| Crystal | Space group | System | Functional | Remark | Result |
|---|---|---|---|---|---|
| the intermediate in the aqueous cleavage of the Ge-O bond of GeH2(GeH3)-OH (a cluster model of germanium) by H3PO4 | - | 3 further explicit waters, etchant at 1 mol/L, associative path; at this point: adduct | B3LYP-D4/C-PCM | - | distance between the central Ge and the leaving O 2.503 Å |
| one W atom on free-standing monolayer 1H-WSe2 with one Se vacancy in the upper face | - | - | rev-vdW-DF2 on r2SCAN+rVV10 geometries | not checked against measurements; from below, a trap on the path costs more to leave; assumes that the spin changes freely | E$_{b}$(top→bottom) through the sheet, referenced to the landing site 3.90 eV; penetration barrier from below, relative to the landing site 0.19 eV |
| tetragonal (P42/nmc) HfO2 with In on 12.5% of the cation sites and compensating vacancies on 3.12% of the O sites | - | stress-free, one quasi-random Hf28In4O62 cell | r2SCAN+rVV10 | the tetragonal cell is distorted, and is tetragonal only on average; the cell is held, and may deform if free | effective polar phonon wavenumber 215 cm-1 |
| bare (111) face of copper | - | reaction Hf(OiPr)4 → C12H27HfO4* + H* (by C-H scission; Hf(OiPr)4 = tetraisopropoxohafnium), 1.48 nm² cell, gas at 10 Pa | transition-state theory on optB88-vdW//r2SCAN+rVV10 | r2SCAN+rVV10 missed its lab check on sticking probabilities; assumes that the H is carried off; with estimated vibrations | log10 of the site-normalized net reaction rate in s⁻¹ at 150 °C, with competing channels neglected 0.5; log10 of the site-normalized net reaction rate in s⁻¹ at 250 °C, with competing channels neglected 2.5; log10 of the site-normalized net reaction rate in s⁻¹ at 350 °C, with competing channels neglected 1.9; log10 of the site-normalized net reaction rate in s⁻¹ at 450 °C, with competing channels neglected 1.1 |
| SiH$_{3}$CH$_{3}$* → CH$_{3}$* + SiH$_{3}$* on TiSi$_{2}$(021) (C49, Si-term., a < c < b) | - | - | harmonic transition-state theory on optB88-vdW//rev-vdW-DF2 | the same calculation in rev-vdW-DF2 missed its lab check on barriers | log10 of the forward rate constant in s⁻¹ at 200 °C -4.3; log10 of the forward rate constant in s⁻¹ at 300 °C -1.5; log10 of the forward rate constant in s⁻¹ at 400 °C 0.5; log10 of the backward rate constant in site⁻¹ s⁻¹ at 300 °C and unit coverages -9.3; log10 of the fraction of gas-phase collisions with the surface that lead to reaction at 300 °C -14.3 |
| vacancy of S beside a vacancy of S across the layer in free-standing monolayer GeS (puckered) | - | - | DFT-HSE06 | an unsure charge correction; such values missed their lab check | double acceptor level (-1/-2) above E$_{v}$ 2.34 eV; double acceptor level (-1/-2) below E$_{c}$ 0.12 eV; CTL (-1/-2) w.r.t. vacuum -3.25 eV |
| bare Mo(110) | - | reaction Mo(CO)6 → Mo(CO)5* + CO* at a full inhibitor layer of benzenethiol (bound by PhSH → C6H5* + S* + ½ H2; 2.0 per nm²), 1.54 nm² cell, gas at 10 Pa | transition-state theory on r2SCAN+rVV10 | not checked against measurements; the product can fall back, so it assumes a further step that takes 1 s; with estimated vibrations | log10 of the site-normalized net reaction rate in s⁻¹ at 150 °C, with competing channels neglected -2.5; log10 of the site-normalized net reaction rate in s⁻¹ at 250 °C, with competing channels neglected -2.8; log10 of the site-normalized net reaction rate in s⁻¹ at 350 °C, with competing channels neglected -4.1 |
| the gas-phase dissociation AsF2Cl → AsFCl + F | - | - | ωB97M-V//ωB97X-D3(BJ) | not checked against measurements | 0 K bond dissociation energy 4.73 eV |
| the gas-phase dissociative electron attachment e⁻ + RhH2Cl → RhHCl + H⁻ | - | - | PBE0-D3(BJ)//ωB97X-D3(BJ) | not checked against measurements; a species has a lower, rearranged form | thermochemical threshold at 0 K 2.02 eV |
| the reaction CH2NH* → CH2N* + H* on W(110) | - | - | r2SCAN+rVV10//rev-vdW-DF2 | not checked against measurements | ΔE$_{r}$ (each adsorbed species calculated separately) -0.65 eV |
| O-vacancy defect near the interface of an amorphous HfO$_{2}$ film on amorphous In$_{3}$GaZn$_{2}$O$_{8}$ | - | 2.8 Å into the amorphous In3GaZn2O8 from interface 2, total charge +1, reaction: H in the O vacancy → the vacancy + H on a nearby anion | DFT-r2SCAN | one path at one site in one model; the reactants have a lower arrangement; the products have a lower arrangement; not checked against measurements | energy change of the reaction (products minus reactants) 0.31 eV |
| an interstitial N2 molecule in amorphous In-Ga-Zn oxide (In:Ga:Zn = 1:3:2) | - | Fermi level at the conduction band minimum, against N2 gas | DFT-HSE06 | a learned potential made the glass; not checked against measurements; without dispersion | standard deviation of the energy of formation at charge 0 across sites neighbouring voids 0.33 eV |
| reaction Ru(cymene)(tmm)* → Ru(cymene)* + tmm* on Ru(0001) | - | cymene: p-cymene, tmm: trimethylenemethane | RPBE//rev-vdW-DF2 | the path may rise further; only an estimate, as no saddle converged | transition-state level on the energy profile, with the gas-phase reactant as zero 2.12 eV |
| O interstitial in an amorphous Ga-Zn mixed oxide (Ga:Zn = 1:2 by moles of metal) | - | at a site where it rests at charge 0 as a peroxide ion, with O bonded to Ga at 1.89 Å, Zn at 2.03 Å, and O bonded to Zn at 2.05 Å, Zn at 2.23 Å, Zn at 2.24 Å, Fermi level at the conduction band minimum, against ½O2 | DD-PBE0 | a learned potential made the glass; not checked against measurements, and a related check on crystals missed; one site in one model | E$_{form}$, charge state 0 0.65 eV; E$_{form}$, charge state -2 -3.13 eV |
| PF$_{3}$ on Al/Ni-terminated NiAl(110) | - | - | rev-vdW-DF2 | - | change in zero-point energy upon adsorption 0.05 eV; net Bader charge of the adsorbate -0.13 e; ΔΦ$_{ads}$ at an area of 0.94 nm² per adsorbate 0.15 eV; highest harmonic vibrational frequency of the adsorbate 808 cm-1 |
| HfRuP | P-62m | r2SCAN structure | r2SCAN with spin–orbit coupling + Boltzmann transport with a constant relaxation time | the same calculation in r2SCAN missed its lab check on Hall coefficients for a constant mean free path; a component's sign depends on the scattering that is assumed; so anisotropic that a polycrystal's value can lie far from the mean | ordinary Hall coefficient R$_{0}$ at 295 K in a weak field parallel to a (negative for electron-like carriers) -0.872 ×10⁻¹⁰ m³/C; ordinary part of the weak-field Hall coefficient at 295 K for H//c (R$_{H}$ < 0 if electron-like) 17.6 ×10⁻¹⁰ m³/C; orientationally averaged weak-field ordinary Hall coefficient at 295 K 5.30 ×10⁻¹⁰ m³/C |
| amorphous InGaZnO4 of low density (4.75 g/cm³) | - | O atom (bonded to 2 In and 2 Zn; 3.91 Å from the defect) at interstitial H (charge +1; as a hydroxyl; nearest metals Zn at 2.5 Å, Ga at 2.6 Å, Zn at 2.6 Å, In at 2.6 Å and In at 2.8 Å) | LAK on r2SCAN geometries | such values missed their lab check; a learned potential made the glass; the sign means little, as η is near 1 | ¹⁷O NMR quadrupolar coupling parameter C_Q -2.15 MHz |
| 1T-HfS$_{2}$ | - | niobium incorporated on the hafnium sublattice ($\mathrm{Nb_{Hf}}$) | DFT-HSE06 | this method missed its lab check | most positive stable charge state 1 e; minimum stable charge q$_{min}$ -1 e |
| a free-standing (100) film of 6 cation layers cut from monoclinic (P21/c) HfO2 | - | with 1 × (O replaced by 2 Cl) on each face per 27 Å² cell | one-shot HSE06 on r2SCAN+rVV10 orbitals and geometries | not checked against measurements; the k-mesh can miss a band edge | electron affinity from the bulk CBM, averaged over both surfaces 3.60 eV |
| reactant complex of the gas-phase oxidative addition Ru(cymene) + H2O → RuH(cymene)(OH) | - | triplet; cymene: p-cymene | r2SCAN-D4//ωB97X-D3(BJ) (ωB97X-V for some structures) | not checked against measurements | enthalpy at 298 K with respect to the infinitely separated reactants -61.7 kJ/mol |
| polar o-phase of ZrO$_{2}$ (Pca2_1) with Si substituting 3.12% of the cations and 1.56% of the O sites left vacant without charge compensation | - | stress-free, one quasi-random Zr31SiO63 cell, uniform polarization reversal with oxygen crossing the cation planes, through Pbcm | r2SCAN+rVV10 | not checked against measurements | ferroelectric switching barrier 141.2 meV per formula unit; E$_{reversed}$ − E$_{initial}$ (dopants fixed in place) 19.3 meV per formula unit; c-axis spontaneous polarization, half the polarization change on switching 70.5 μC/cm² |
| O_i defect in a TiN(001)/a-Al$_{2}$O$_{3}$/TiN(001) capacitor stack with an added O areal density of 5.2 nm⁻² | - | 9.0 Å from the electrode's outer plane at interface 2, in the amorphous Al2O3, 8.6×10¹³ per cm² | DFT-r2SCAN | one site in one model | equilibrium defect charge state at the electrode's Fermi level -2 e; Bader charge transfer from defect to electrode, in electrons gained by the electrode -0.62; QTAIM atomic charge of O -1.71 e; shortest bond distance from the O atom, to a neighboring Al 1.72 Å |
| diamond cubic Si | Fd-3m | Re on Si's site, charge -1, no free-carrier scattering, 1e20 defects/cm³ | PBEsol (partly with r2SCAN force constants) + T-matrix and Boltzmann transport | the same calculation in r2SCAN missed its lab check on dopants that give free carriers; from a small supercell, whose images affect the defect strongly | average rate of phonon scattering by defects at 1 THz 1.6 ns⁻¹; average rate of phonon scattering by defects at 1.5 THz 20 ns⁻¹; average rate of phonon scattering by defects at 2 THz 510 ns⁻¹; average rate of phonon scattering by defects at 3 THz 85 ns⁻¹; average rate of phonon scattering by defects at 4 THz 110 ns⁻¹; average rate of phonon scattering by defects at 6 THz 89 ns⁻¹ |
| reaction N2* → 2 N* on Si-terminated MnP-type RhSi(011) (axes b < a < c) | - | - | rev-vdW-DF2 | not checked against measurements | ΔE$_{r}$ (each adsorbed species calculated separately) 1.48 eV |
| clean Al(111) surface after uptake of 4.8 Cl atoms/nm² | - | 0.83 nm² cell | r2SCAN+rVV10 | a rebuilt layer, which a real surface needn't reach | total number of ruptured back bonds in the cell 9 |
| otherwise H-terminated 4H-SiC(0001) | - | reaction C2H4(g) → C2H4* (addition to dangling bonds; one C atom bonds to the bare site) at a bare Si atom, a neighbouring Si bears H, 0.98 nm² cell | HSE06-D3(BJ)//r2SCAN+rVV10 | not checked against measurements | reactant adsorption energy (negative if bound) -0.26 eV; reaction energy relative to the separated reactants -1.17 eV |
| low quartz (SiO$_{2}$) | - | fluorine incorporated on the oxygen sublattice adjacent to hydrogen in an interstitial position ($\mathrm{F_{O}}$–$\mathrm{H_{i}}$), charge 0, C1 symmetry | PBEsol at r2SCAN's lattice | - | H–Si bond length at the defect 1.458 Å; F–Si bond length at the defect 1.590 Å |
| Ga on As's site near the interface of pseudomorphic Al0.25Ga0.75As on GaAs(001) | - | 4.9 Å into the Al0.25Ga0.75As from interface 1, at a site bonded to 1 Al + 3 Ga | HISS | one site in one model; one charge is only metastable; not converged with the cell's size; the same calculation in HSE06 missed its lab check | thermodynamic charge transition level ε(+2/+1) referenced to the GaAs valence band maximum -0.11 eV |
| 2H-MoS2 | P63/mmc | Bi on S's site | r2SCAN+rVV10 with HSE06 band edges | spin-orbit coupling matters here, and is left out; this method missed its lab check | acceptor level (0/-1) above E$_{v}$ 0.34 eV; acceptor level (0/-1) below E$_{c}$ 1.14 eV |
| CoSi | P2$_{1}$3 | phosphorus incorporated on the cobalt sublattice ($\mathrm{P_{Co}}$) | DFT-r2SCAN | - | Ω$_{rel}$ (supercell size: 216 sites) 7.4 Å³; separation between the defect atom and its nearest Si neighbour 2.24 Å; displacement of the P defect atom from its site center 0.45 Å; Bader charge on the P point-defect atom -1.00 e |
| amorphous multicomponent oxide with In, Ga and Zn cations in a mole ratio of 5:1:3 | - | Zn atom (bonded to 5 O; 3.30 Å from the defect) at interstitial H (charge +1; as a hydroxyl; nearest metals Zn at 2.3 Å, In at 2.6 Å, In at 2.7 Å, In at 2.7 Å and Zn at 3.0 Å) | DFT-r2SCAN | not checked against measurements; a learned potential made the glass; without the cell's charged background, about 0.2 eV higher per unit of positive charge; with the core hole its sign may differ | Zn 1s binding energy shift without final-state effects, relative to the Zn average in the defect-free film 0.09 eV; defect-induced initial-state shift in the Zn 1s binding energy of the same atom 0.06 eV |
| self-trapped holes (a peroxide at charge +2) in amorphous In-Ga-Zn oxide (In:Ga:Zn = 2:1:1) | - | on atoms within a few Å of an O site at the top of the valence band, originally bonded to Zn at 1.98 Å, In at 2.15 Å, In at 2.17 Å, In at 2.32 Å, Fermi level at the conduction band minimum, against the perfect film | DFT-HSE06 | a learned potential made the glass; not checked against measurements, and a related check on crystals missed; one site in one model | E$_{form}$, charge state +2 2.23 eV |